Computed values

## HfSi5C6 (space group R3), -1.5% biaxial strain in the (0001) plane
rMS-RPBEl results
computed VBM–CBM gap: 1.52 eV

## Ba2SrRuSe6 (space group R-3)
DFT-r2SCAN results
computed VBM–CBM gap: 0.00 eV

## KO (space group P42/mnm)
DD-RSH-CAM results
computed VBM–CBM gap: 5.81 eV

## CrMoV2 (space group Cmmm)
LDA (VWN) results
computed VBM–CBM gap: 0.00 eV

## Ir2NbNi4Ta5 (space group I4/mmm)
HISS results
computed VBM–CBM gap: 0.00 eV

## ordered KBr0.5Cl0.5 (space group P-6m2)
r²SCAN+D4 results
computed VBM–CBM gap: 5.05 eV

## omega-Zr
HSE03 results
computed VBM–CBM gap: 0.00 eV
experimental value: band gap = 0 eV (ω, a metal, no gap)

## Cu2Mg3Sc3 (space group P-62m)
optB88-vdW results
computed VBM–CBM gap: 0.00 eV

## Al2O6SnZn (space group P-3m1)
r²SCAN+rVV10 results
computed VBM–CBM gap: 0.00 eV

## La5AuS8 (space group I-4)
DFT-HSE06 results
computed VBM–CBM gap: 1.79 eV

## CCdN2 (space group C2/m)
DFT (LDA) results
computed VBM–CBM gap: 2.16 eV

## PtRh4Ti (space group F-43m)
DFT-HSE06 results
computed VBM–CBM gap: 0.00 eV